compound & system & theory & remark & result \\
\hline
(2×1) Si(100) with Br on every dimer atom, one each & etch step (*Si)2SiBr2 → the surface without it + SiBr2(g) (SiBr2 leaving; once the site has reacted with 1 HBr), 1.18 nm² supercell & r2SCAN+rVV10 & includes the strain of a crowded layer & ZPE(TS) − ZPE(IS) -0.07 eV; ΔZPE for the step to the separated products -0.08 eV \\
otherwise H-covered Ge(001)-2×1 & reaction SiH3Cl(g) → SiH2Cl* + H* (dissociative adsorption) at the two atoms of one dimer (bare Ge and bare Ge), 2.56 nm² cell & r2SCAN+rVV10 & - & zero-point vibrational energy (ZPVE) correction to the barrier height, measured from the adsorbed state -0.06 eV; ZPE correction to the apparent activation barrier, measured from the separated reactants -0.03 eV; ZPE contribution to the adsorption energy of the precursor state before reaction 0.02 eV; change in the product's energy relative to the separated reactants on including ZPE 0.02 eV \\
H-terminated Si$_{0.5}$Ge$_{0.5}$(100)-(2×1) with one H per dimer atom & etch step (*GeH)(*Si)2SiH + H2O(g) → (*GeH)(*Si)SiH(OH) + *SiH (H2O breaking the Si-Si back bond), scission of the 2.36 Å bond at the Si center initially coordinated by one H (1.49 Å), two Si (2.35, 2.36 Å) and one Ge (2.46 Å), 1.22 nm² cell & r2SCAN+rVV10 & one random arrangement of the alloy & ZPE correction to E$_{a}$ (adsorbed state → TS) -0.05 eV; change in zero-point energy from the separated reactants to the transition state 0.00 eV; zero-point contribution to the adsorption energy of the reactant 0.04 eV; zero-point term in the energy of reaction, referenced to the separated reactants 0.01 eV \\
amorphous InGaZnO$_{4}$ with 6.9 OH/nm² & reaction O-H* + AlMe3 → O-AlMe2* + CH4 (first ligand exchange), 1.16 nm² supercell & r2SCAN+rVV10 & one patch of a glass that a learned potential made & zero-point vibrational energy (ZPVE) correction to the barrier height, measured from the adsorbed state -0.11 eV; ZPE correction to the apparent activation barrier, measured from the separated reactants -0.03 eV; ZPE contribution to the adsorption energy of the precursor state before reaction 0.08 eV; zero-point energy correction to the reaction energy from the separated reactants to the separated products 0.04 eV \\
(101) face of low cristobalite (SiO$_{2}$) bearing 4.9 F atoms per nm² & etch step (*O)2SiF2 + CF2(g) → (*O)SiF2-CF2-*O (CF2 inserting into the Si-O back bond; once the site has reacted with 1 HF), cell area 1.63 nm² & r2SCAN+rVV10 & - & ZPE correction to E$_{a}$ (adsorbed state → TS) 0.04 eV; change in zero-point energy from the separated reactants to the transition state 0.07 eV; zero-point contribution to the adsorption energy of the reactant 0.03 eV; zero-point term in the energy of reaction, referenced to the separated reactants 0.11 eV \\
β-Si$_{3}$N$_{4}$ (0001) surface with NH$_{2}$ and NH densities of 6.0 and 6.0 nm⁻², respectively & reaction N-H* + ZnEt2 → N-ZnEt* + C2H6 (first ligand exchange), 1.50 nm² supercell & r2SCAN+rVV10 & - & zero-point vibrational energy (ZPVE) correction to the barrier height, measured from the adsorbed state -0.12 eV; ZPE correction to the apparent activation barrier, measured from the separated reactants -0.10 eV; ZPE contribution to the adsorption energy of the precursor state before reaction 0.02 eV; zero-point energy correction to the reaction energy from the separated reactants to the separated products 0.02 eV \\
hydroxylated β-Ga$_{2}$O$_{3}$ substrate, (010) face, OH site density 5.8 nm^-2 (terminal) and 5.8 nm^-2 (bridging) & reaction O-H* + HfCl4 → O-HfCl3* + HCl (first ligand exchange), 1.37 nm² supercell & r2SCAN+rVV10 & - & zero-point vibrational energy (ZPVE) correction to the barrier height, measured from the adsorbed state -0.11 eV; ZPE correction to the apparent activation barrier, measured from the separated reactants -0.09 eV; ZPE contribution to the adsorption energy of the precursor state before reaction 0.02 eV; zero-point energy correction to the reaction energy from the separated reactants to the separated products -0.12 eV \\
clean Cu(111) & reaction B2H6 → H* + B2H5* (dissociative adsorption), 0.88 nm² supercell & r2SCAN+rVV10 & - & zero-point vibrational energy (ZPVE) correction to the barrier height, measured from the adsorbed state -0.12 eV; ZPE correction to the apparent activation barrier, measured from the separated reactants -0.13 eV; ZPE contribution to the adsorption energy of the precursor state before reaction -0.01 eV; change in the product's energy relative to the separated reactants on including ZPE -0.09 eV \\
fluorinated α-Al$_{2}$O$_{3}$(0001) with 15.3 F/nm² & ligand transfer F* + Ga(CH3)3 → CH3* + GaF(CH3)2, which hands CH3 to a top Al atom (originally bonded to 3 O and 3 F), 1.37 nm² supercell & r2SCAN+rVV10 & - & ΔZPE of activation from the adsorbed state -0.01 eV; zero-point vibrational energy correction to the TS energy, with separated reactants as the zero of energy 0.00 eV; zero-point energy contribution to the adsorption energy prior to reaction 0.01 eV \\
(100) face of MgO with no preadsorbed species & etch step CH3F(g) → CH3 (on 1 O) + F (on 1 Mg) (CH3F breaking its C-F bond), cell area 1.41 nm² & r2SCAN+rVV10 & - & ZPE correction to E$_{a}$ (adsorbed state → TS) -0.06 eV; change in zero-point energy from the separated reactants to the transition state -0.03 eV; zero-point contribution to the adsorption energy of the reactant 0.03 eV; zero-point term in the energy of reaction, referenced to the separated reactants 0.03 eV \\
H-terminated 4H-SiC(0001) & reaction CH3(g) + H* → CH4(g) (abstraction by a radical) at a surface Si atom, 0.98 nm² supercell & r2SCAN+rVV10 & - & zero-point vibrational energy (ZPVE) correction to the barrier height, measured from the adsorbed state -0.01 eV; ZPE correction to the apparent activation barrier, measured from the separated reactants 0.01 eV; ZPE contribution to the adsorption energy of the precursor state before reaction 0.02 eV; zero-point energy correction to the reaction energy from the separated reactants to the separated products 0.16 eV \\
fluorinated anatase TiO2(101), with 5.2 terminal F and 5.2 bridging F per nm² & etch step *TiF2 + HCl(g) → *TiF2-Cl + H (on 1 F) (HCl splitting its H-Cl bond), 1.16 nm² cell & r2SCAN+rVV10 & - & ZPE correction to E$_{a}$ (adsorbed state → TS) -0.03 eV; change in zero-point energy from the separated reactants to the transition state 0.01 eV; zero-point contribution to the adsorption energy of the reactant 0.03 eV \\